Simulation summary

HSE06-D3(BJ)//r2SCAN+rVV10 run on H-terminated Si(111) except at the reaction site, reaction GeCl4(g) → GeCl3* + Cl* (dissociative adsorption) at two neighbouring top atoms (bare Si and bare Si), A = 1.15 nm² per surface cell (remark: not checked against measurements) finished: binding energy before reaction (negative if bound) = -0.57 eV, ΔE_rxn from the separated reactants to the product = -3.52 eV
HSE06-D3(BJ)//r2SCAN+rVV10 run on OH-covered amorphous SiO₂ (4.1 nm⁻²), etch step (*O)3Si(OH) + HI(g) → (*O)3SiI + H2O(g) (HI replacing OH), at one SiO₄ unit with initial-state Si–O distances of 1.59, 1.61, 1.64 and 1.65 Å, lateral cell area 1.45 nm² (remark: not checked against measurements; one patch of a glass that a learned potential made; one site of one small amorphous model; the surface is metastable, as it has a lower form) finished: initial-state adsorption energy E_ads (negative values indicate binding) = -0.42 eV, net reaction energy including product desorption, relative to the separated reactants = 0.65 eV, ΔE from separated reactants to adsorbed products, prior to desorption = 0.03 eV, reaction energy of the product desorption step = 0.62 eV
r2SCAN+rVV10 run on β-Si3N4(0001) with 6.0 NH2 and 6.0 NH per nm², etch step (*N)2(*NH)Si(NH2) + H2O(g) → (*N)2(*NH)Si(OH) + NH3(g) (H2O replacing NH2), 1.50 nm² cell (remark: not checked against measurements) finished: initial-state adsorption energy E_ads (negative values indicate binding) = -0.45 eV, net reaction energy including product desorption, relative to the separated reactants = -0.74 eV, ΔE from separated reactants to adsorbed products, prior to desorption = -1.01 eV, reaction energy of the product desorption step = 0.27 eV
rev-vdW-DF2//r2SCAN+rVV10 run on 2×1-reconstructed Si₀.₅Ge₀.₅(100) surface, one H per dimer atom, etch step (*Ge)2(*SiH)GeH + CH3(g) → (*Ge)2(*SiH)Ge• + CH4(g) (CH3• taking H), surface area of 1.22 nm² per cell (remark: not checked against measurements; one random arrangement of the alloy) finished: initial-state adsorption energy E_ads (negative values indicate binding) = -0.10 eV, net reaction energy including product desorption, relative to the separated reactants = -1.69 eV, ΔE from separated reactants to adsorbed products, prior to desorption = -1.82 eV, reaction energy of the product desorption step = 0.13 eV